r²SCAN+U run on orthorhombic Ca₃Mn₂O₇ (Cmc2₁) finished: MFP above which phonons contribute half of κL at 300 K from the Boltzmann transport equation with r²SCAN+U = 37.5 nm, four-phonon contribution to the total scattering rate of heat-carrying phonons at 300 K (BTE, r2SCAN+U) = 10.2 %
r²SCAN+U run on inverse trirutile Cr₂WO₆ finished: MFP above which phonons contribute half of κL at 300 K from the Boltzmann transport equation with r²SCAN+U = 154.9 nm, four-phonon contribution to the total scattering rate of heat-carrying phonons at 300 K (BTE, r2SCAN+U) = 2.9 %
r²SCAN+U run on Ba₂MgCoV₂F₁₄ (C2/c) finished: MFP above which phonons contribute half of κL at 300 K from the Boltzmann transport equation with r²SCAN+U = 4.5 nm, four-phonon contribution to the total scattering rate of heat-carrying phonons at 300 K (BTE, r2SCAN+U) = 15.2 %
r²SCAN+U run on Cu₃MgV₄O₁₄ (P1) finished: MFP above which phonons contribute half of κL at 300 K from the Boltzmann transport equation with r²SCAN+U = 4.0 nm, four-phonon contribution to the total scattering rate of heat-carrying phonons at 300 K (BTE, r2SCAN+U) = 34.2 %
r²SCAN+U run on ZnNiSi2O6 (C2/c) finished: MFP above which phonons contribute half of κL at 300 K from the Boltzmann transport equation with r²SCAN+U = 41.5 nm, four-phonon contribution to the total scattering rate of heat-carrying phonons at 300 K (BTE, r2SCAN+U) = 7.5 %, fraction of bulk lattice thermal conductivity retained at a grain size of 50 nm (300 K, r2SCAN+U) = 56.2 %
r²SCAN+U run on RbMnIO₆ (P312) finished: MFP above which phonons contribute half of κL at 300 K from the Boltzmann transport equation with r²SCAN+U = 16.2 nm, four-phonon contribution to the total scattering rate of heat-carrying phonons at 300 K (BTE, r2SCAN+U) = 11.0 %
r²SCAN+U run on Cu₂NiSiO₅ (C2/m) finished: MFP above which phonons contribute half of κL at 300 K from the Boltzmann transport equation with r²SCAN+U = 75.3 nm, four-phonon contribution to the total scattering rate of heat-carrying phonons at 300 K (BTE, r2SCAN+U) = 9.2 %
r²SCAN+U run on Cu₂MoO₅ (C2/m) finished: MFP above which phonons contribute half of κL at 300 K from the Boltzmann transport equation with r²SCAN+U = 10.1 nm, four-phonon contribution to the total scattering rate of heat-carrying phonons at 300 K (BTE, r2SCAN+U) = 26.0 %, increase in κL for isotopically pure versus natural material at 300 K in r2SCAN+U = 0.3 %